a Si vacancy near the interface of pseudomorphic Si0.75Ge0.25 on Si(001), 4.8 Å into the Si from interface 1, at a site bonded to 4 Si | HSE06 (remark: one site in one model; one charge is only metastable; this method missed its lab check) | vertical transition level relative to the valence band maximum of Si0.75Ge0.25, q = +1 → 0 0.06 eV | reorganisation energy released in charge state 0 after vertical charge transition from +1 0.16 eV | configuration coordinate displacement ΔQ for the +1/0 transition 5.6 amu^½ Å
near-interface Si vacancy in SiO2/Si0.75Ge0.25(001) with the Si0.75Ge0.25 strained to match Si, 8.9 Å into the Si0.75Ge0.25 from interface 2, at a site bonded to 1 Ge + 3 Si | HSE06 (remark: one site in one model; a nearby site is lower; a lower state of another sort isn't counted; not converged with the cell's size; this method missed its lab check) | vertical transition level relative to the valence band maximum of Si0.75Ge0.25, q = 0 → -1 0.72 eV | reorganisation energy released in charge state -1 after vertical charge transition from 0 0.25 eV | vertical transition level relative to the valence band maximum of Si0.75Ge0.25, q = -1 → 0 0.13 eV | reorganisation energy released in charge state 0 after vertical charge transition from -1 0.34 eV | configuration coordinate displacement ΔQ for the 0/-1 transition 8.3 amu^½ Å
an O vacancy near the interface of HfO2/SiO2 on Si0.75Ge0.25(001) strained to Si, 2.2 Å into the amorphous SiO2 from interface 1, the upper (001) face of Si0.75Ge0.25 against SiO2, at a site bonded to 2 Si | HSE06 (remark: one site in one model; one charge is only metastable; not converged with the cell's size; this method missed its lab check; includes rebonding) | vertical transition level relative to the valence band maximum of Si0.75Ge0.25, q = +2 → +1 1.18 eV | reorganisation energy released in charge state +1 after vertical charge transition from +2 2.38 eV | configuration coordinate displacement ΔQ for the +2/+1 transition 20.0 amu^½ Å